First-principles data

r2SCAN meta-GGA run on yttrium chromium silver carbide (Y2CrAgC) [P4/mmm, #123] finished: yttrium site moment = -0.03 μB, chromium site moment = 2.31 μB, silver site moment = -0.04 μB, carbon site moment = -0.23 μB
r2SCAN+U run on cesium neptunium bromide (Cs3NpBr6) [P2_1/c, #14] finished: neptunium site moment = 3.78 μB
r2SCAN meta-GGA run on HfFe4Ir [F-43m] finished: hafnium site moment = -0.36 μB, iron site moment = 2.69 μB, iridium site moment = 0.81 μB
r2SCAN meta-GGA run on V6CoPd intermetallic [Pm-3, #200] finished: cobalt site moment = 0.96 μB
r2SCAN meta-GGA run on Fe2NiPd intermetallic [I4/mmm, #139] finished: iron site moment = 3.11 μB, nickel site moment = 0.83 μB, palladium site moment = 0.33 μB
r2SCAN meta-GGA run on thallium manganese chromium selenide (Tl3MnCr3Se8) [R-3m, #166] finished: manganese site moment = 3.59 μB, chromium site moment = 2.95 μB
r2SCAN+U run on manganese iridium oxide (MnIrO4) [Pnc2, #30] finished: manganese site moment = 2.91 μB, iridium site moment = -0.49 μB
r2SCAN meta-GGA run on scandium hafnium iron telluride (Sc3Hf3FeTe2) [Amm2, #38] finished: iron site moment = 1.55 μB
r2SCAN+rVV10 run on manganese niobium telluride (MnNbTe5) [P2_1/m, #11] finished: manganese site moment = 3.89 μB, niobium site moment = 0.13 μB
r2SCAN+U run on potassium titanium fluoride (K2TiF5) [Pnma, #62] finished: titanium site moment = 0.70 μB
r2SCAN+U+rVV10 run on rubidium cadmium iron bromide (RbCdFe2Br8) [C2/m, #12] finished: iron site moment = 3.72 μB
r2SCAN+U run on manganese vanadium oxide (MnV2O6) [C2/c, #15] finished: manganese site moment = 4.11 μB, vanadium site moment = 0.13 μB
r2SCAN meta-GGA run on RaLaZnAmO5 [Fmmm, #69] finished: americium site moment = 5.38 μB
r2SCAN meta-GGA run on MnFe14Ga intermetallic [Cmmm, #65] finished: manganese site moment = 3.17 μB, gallium site moment = -0.14 μB
r2SCAN meta-GGA run on Sc3CoRu2Ga3 intermetallic [P-62m, #189] finished: cobalt site moment = 0.79 μB, ruthenium site moment = -0.06 μB
r2SCAN+U run on sodium lithium nickel chloride (Na2LiNiCl6) [P1, #1] finished: nickel site moment = 1.25 μB
r2SCAN+rVV10 run on cesium lanthanum vanadium selenide (CsLaVSe4) [P2_1/m, #11] finished: vanadium site moment = 0.94 μB
r2SCAN+U run on zinc iron vanadium oxide (Zn2FeV3O8) [R-3m, #166] finished: iron site moment = -3.96 μB, vanadium site moment = 1.53 μB
r2SCAN+rVV10 run on potassium uranium titanium sulfide (K2U2TiS6) [C2/m, #12] finished: uranium site moment = 2.16 μB, titanium site moment = 0.94 μB
r2SCAN meta-GGA run on Li3In3RhO8 [R-3m] finished: rhodium site moment = 0.58 μB
r2SCAN meta-GGA run on zirconium titanium antimonide (ZrTi2Sb3) [Pmc2_1, #26] finished: zirconium site moment = 0.28 μB
r2SCAN meta-GGA run on europium rhodium fluoride (EuRhF6) [Fm-3m, #225] finished: europium site moment = 6.01 μB, rhodium site moment = -0.10 μB
r2SCAN+U run on cesium silver neptunium iodide (Cs2AgNpI6) [P-3m1, #164] finished: neptunium site moment = 3.85 μB
r2SCAN meta-GGA run on Fe3Pt4Cu2 [C2/m] finished: copper site moment = 0.05 μB
r2SCAN meta-GGA run on titanium platinum phosphide (TiPtP) [P-62m, #189] finished: titanium site moment = 0.14 μB
r2SCAN meta-GGA run on Ba2RhRuO6 [C2/m] finished: rhodium site moment = -0.07 μB
r2SCAN+rVV10 run on lanthanum cerium silver antimonide (LaCeAg2Sb4) [P4mm, #99] finished: cerium site moment = 0.87 μB
r2SCAN meta-GGA run on WNi14Zn intermetallic [P4/mmm, #123] finished: tungsten site moment = -0.09 μB
r2SCAN meta-GGA run on MnAgZn6 intermetallic [P4/mmm, #123] finished: manganese site moment = 3.58 μB
r2SCAN meta-GGA run on vanadium chromium germanide (V2CrGe6) [C222, #21] finished: vanadium site moment = -0.08 μB, chromium site moment = 2.47 μB
r2SCAN meta-GGA run on Sc6Co5Ni intermetallic [Cmmm, #65] finished: nickel site moment = 0.45 μB
r2SCAN meta-GGA run on Ti6FeGa2 [P-62m] finished: iron site moment = -0.77 μB